Crystal & Case & Theory & Remark & Shortest nonbonded distance from adsorbate F to surface Co [Å] & Largest change in S-F bond length on adsorption [Å] \\
\hline
SF6 adsorbed on the bare (0001) facet of Co & coverage 1.19 per nm², intact & r2SCAN+rVV10 & at best metastable, as a reacted form is lower in r2SCAN+rVV10 & 3.12 & 0.006 \\